Computed values

[PBEsol] intermetallic NaSrBi, (10-10)-cut slab, around 7 Å in thickness, indices relative to the ordered structure's axes, outermost Sr exchanged for Ca: ionization energy = 3.52 eV
[LDA] magnesium yttrium fluoride (MgY2F8) [C2/m, monoclinic], (001) face, 4.3 Å thick film: ionization energy = 9.64 eV
[HSE06] ordered Hg0.5Zn0.5Se0.5Te0.5 [P3m1, trigonal], (11-20) face, 4.3 Å thick film: ionization energy = 6.06 eV
[PBEsol] barium strontium tungsten oxide (Ba2SrWO6) [C2/m, monoclinic], (010) face, 9.0 Å thick film: ionization energy = 5.25 eV
[PBEsol] H1 O2 Tb1 [P21/m, monoclinic], (010) face, 7.3 Å thick film: ionization energy = 2.46 eV
[HISS] Ga2GeO5 [Cmcm], (001) surface, 14.4 Å film: ionization energy = 8.55 eV
[r²SCAN+D3(BJ)-ATM] C3 Ca3 Se1 [P-6m2, hexagonal], (11-20) face, 8.1 Å thick film: ionization energy = 3.20 eV
[TM] Bi2 S2 Se1 [Immm, orthorhombic], (010) face, 11.1 Å thick film: ionization energy = 5.20 eV
[HSE06] R-Nb2O5 [C2/m], (010) surface, 9.6 Å film: ionization energy = 7.34 eV; vs expt.: Nb2O5 (phase not stated): ionisation energy 7.79 eV
[r2SCAN] Li2PtF6 [P42/mnm], (100) surface, 9.3 Å film: ionization energy = 8.04 eV
[PBEsol] lithium barium copper phosphide (LiBa2CuP2) [P-6m2, hexagonal], (11-20) face, 8.6 Å thick film: ionization energy = 2.93 eV
[HISS] germanium diiodide [R-3m, rhombohedral], 2D form, thickness of 2 layers: ionization energy = 6.51 eV
[r2SCAN] Ga1 In2 N1 Sb2 [P3m1, trigonal], (11-20) face, 10.3 Å thick film: ionization energy = 4.56 eV
[GAM] sodium lithium tungsten oxide (Na3LiWO5) [P-1, triclinic], (110) face, 8.7 Å thick film: ionization energy = 4.82 eV
[HSE06] Bi2 S1 Se2, 2D form (remark: doubtful): ionization energy = 6.80 eV
[rVV10] magnesium iodide [P3m1, trigonal], 2D form, number of layers: 1: ionization energy = 6.49 eV